Computed values

## In-Ga-Zn oxide (amorphous, 1:2:1 metal atomic ratio), metal with the most spin at an O vacancy holding one H (charge 0; with one electron trapped on metals)
r2SCAN results
remark: not checked against measurements; a learned potential made the glass; this method's Ga and In couplings were 30 to 70% too small in two measured radicals; the isotropic part lacks core polarization; such forms are almost never the stable ones; some sites may ionize in a larger cell; some sites have a separate and much higher structure than the next lower charge's
isotropic ⁶⁹Ga hyperfine coupling (mean over 11 sites where that is Ga): 2265 MHz
isotropic ⁶⁹Ga hyperfine coupling (lowest of 11 sites where that is Ga): 1057 MHz
isotropic ⁶⁹Ga hyperfine coupling (highest of 11 sites where that is Ga): 4035 MHz
scatter (1σ) of the isotropic ⁶⁹Ga hyperfine coupling (over 11 sites where that is Ga): 1002 MHz
isotropic ⁶⁹Ga hyperfine coupling (mean over the 7 sites where it's bonded to 3 O): 2074 MHz
isotropic ⁶⁹Ga hyperfine coupling (mean over the 3 sites where it's bonded to 3 O and 1 H): 2424 MHz

## amorphous Ga2O3, Ga atom (neighbours O at 1.86, 1.88, 1.88 and 1.90 Å; nearest metal Ga at 2.89 Å; 4.12 Å from the defect) at an O vacancy with one H 2.1 Å away (charge 0; as H on metal; the missing O was bonded to 2 Ga; the metals nearest to the vacant site are Ga at 1.2 Å, Ga at 2.2 Å, Ga at 3.2 Å, Ga at 3.5 Å and Ga at 3.5 Å)
LAK on r²SCAN geometries results
remark: not checked against measurements; a learned potential made the glass; the isotropic part lacks core polarization; this form is never the stable one in HSE06
isotropic ⁶⁹Ga hyperfine coupling: 89.0 MHz
principal ⁶⁹Ga hyperfine value (smallest in size): 86.0 MHz
principal ⁶⁹Ga hyperfine value (middle in size): 86.0 MHz
principal ⁶⁹Ga hyperfine value (largest in size): 95.0 MHz

## underdense amorphous InGaZnO4 of density 4.75 g/cm³, Ga atom (neighbours O at 1.78, 1.84, 1.86 and 1.97 Å; nearest metal Ga at 2.94 Å; 3.69 Å from the defect) at an O vacancy with one H 3.6 Å away (charge 0; as H on metal; the missing O was bonded to 1 In, 2 Ga and 1 Zn; the metals nearest to the vacant site are Ga at 1.8 Å, Zn at 2.7 Å, Ga at 3.0 Å, Ga at 3.4 Å and Ga at 3.7 Å)
HSE06 on r²SCAN geometries results
remark: not checked against measurements; a learned potential made the glass; this method's Ga and In couplings were 30 to 70% too small in two measured radicals; the isotropic part lacks core polarization; this form is never the stable one in HSE06
isotropic ⁶⁹Ga hyperfine coupling: 45.5 MHz
principal ⁶⁹Ga hyperfine value (smallest in size): 42.2 MHz
principal ⁶⁹Ga hyperfine value (middle in size): 42.4 MHz
principal ⁶⁹Ga hyperfine value (largest in size): 51.8 MHz

## In-Ga-Zn oxide (amorphous, 2:1:1 metal atomic ratio), Ga atom (neighbours O at 1.79, 1.82 and 1.84 Å; H at 1.73 Å; nearest metal Zn at 3.15 Å; 1.73 Å from the defect) at an O vacancy holding one H (charge 0; as H on metal; the missing O was bonded to 2 In and 1 Ga; nearest metals In at 1.7 Å, Ga at 2.0 Å, In at 2.2 Å, Zn at 3.8 Å and In at 3.9 Å)
r2SCAN results
remark: not checked against measurements; a learned potential made the glass; it may ionize in a larger cell; this method's Ga and In couplings were 30 to 70% too small in two measured radicals; the isotropic part lacks core polarization; this form is never the stable one in HSE06
isotropic ⁶⁹Ga hyperfine coupling: 164 MHz
principal ⁶⁹Ga hyperfine value (smallest in size): 144 MHz
principal ⁶⁹Ga hyperfine value (middle in size): 145 MHz
principal ⁶⁹Ga hyperfine value (largest in size): 202 MHz

## amorphous In-Ga-O with In:Ga = 1:2, Ga atom (neighbours O at 1.79, 1.81, 1.85 and 1.86 Å; nearest metal Ga at 3.16 Å; 2.74 Å from the defect) at an O vacancy holding one H (charge 0; as H on metal; the missing O was bonded to 3 Ga; nearest metals Ga at 1.6 Å, Ga at 2.2 Å, Ga at 2.6 Å, Ga at 2.8 Å and Ga at 3.1 Å)
r2SCAN results
remark: not checked against measurements; a learned potential made the glass; this method's Ga and In couplings were 30 to 70% too small in two measured radicals; the isotropic part lacks core polarization; this form is never the stable one in HSE06
isotropic ⁶⁹Ga hyperfine coupling: -22.6 MHz
principal ⁶⁹Ga hyperfine value (smallest in size): -22.1 MHz
principal ⁶⁹Ga hyperfine value (middle in size): -22.3 MHz
principal ⁶⁹Ga hyperfine value (largest in size): -23.5 MHz